Simulation summary

r2SCAN gives Ti₃Mn₈Ga (space group Cm, #8) a second-order elastic constant C11 of 172 GPa, a second-order elastic constant C12 of 7.7 GPa, a second-order elastic constant C13 of 28.6 GPa, a second-order elastic constant C22 of 175 GPa, a second-order elastic constant C23 of 11.4 GPa and a second-order elastic constant C33 of 209 GPa.

r2SCAN gives MgAu6Sn (space group P4/mmm) an interband ε_2 at 0.5 eV of 114, an interband ε_2 at 0.75 eV of 67, an interband ε_2 at 1 eV of 33, an interband ε_2 at 1.25 eV of 19, an interband ε_2 at 1.5 eV of 18 and an interband ε_2 at 2 eV of 13.

r2SCAN predicts that YRh₃Cu₂ (space group P6/mmm, #191) has an electric field gradient V_zz at Y of 2.66 ×10²¹ V/m², an EFG asymmetry parameter η at the Y site of 0.00, an electric field gradient V_zz at Rh of -3.23 ×10²¹ V/m², an EFG asymmetry parameter η at the Rh site of 0.48, an electric field gradient V_zz at Cu of -3.45 ×10²¹ V/m² and an EFG asymmetry parameter η at the Cu site of 0.00.

r2SCAN predicts that Mg₂CuSi (space group Amm2, #38) has an electric field gradient V_zz at Cu of 3.98 ×10²¹ V/m², an EFG asymmetry parameter η at the Cu site of 0.43, a magnitude of C_Q(Cu) of 21.2 MHz, a Cu NQR frequency ν_NQR (highest line) of 10.9 MHz, an electric field gradient V_zz at Si of 4.94 ×10²¹ V/m² and an EFG asymmetry parameter η at the Si site of 0.61.